First-principles data

compound, space group, system, method, remark, result
MgZnMo₂N₄, P3̄m1, -, optB88-vdW, doubtful: it includes the strain energy of another functional's geometry, ΔHf -0.98 eV per atom
PbSiO₄, Cmmm, -, vdW-DF2, doubtful: it includes the strain energy of another functional's geometry, ΔHf -1.43 eV per atom
Ta₃Mo₂Co, P4/mmm, -, WC, doubtful: it includes the strain energy of another functional's geometry, ΔHf -0.15 eV per atom
TiCu₅, Cmmm, -, PBEsol, -, θD^el 365.0 K
InGaB₂N₄, Amm2, -, PBEsol, -, hole effective mass (harmonic mean over directions) 0.495 mₑ; Hill-averaged shear modulus GH 122.0 GPa; aggregate Young's modulus Y (VRH) 311.4 GPa; polycrystalline Poisson's ratio ν (Hill average) 0.276; polycrystalline longitudinal sound velocity 8.165 km s⁻¹
In₄PN₃, Cm, -, PET-MAD-S 1.6 (machine-learned potential), without LO-TO splitting, highest Γ-point phonon frequency 524 cm^-1
B20 ruthenium monosilicide, -, [110] axis strained uniaxially by -0.5%, PBEsol, without LO-TO splitting, highest Γ-point phonon frequency 448 cm^-1
Sn₂GeSi₇, Imm2, -, PBEsol, -, Hill-averaged shear modulus GH 47.07 GPa; aggregate Young's modulus Y (VRH) 117.3 GPa; polycrystalline Poisson's ratio ν (Hill average) 0.246; Vickers hardness (empirical model) 7.108 GPa; polycrystalline longitudinal sound velocity 6.153 km s⁻¹; vt (polycrystal) 3.573 km s⁻¹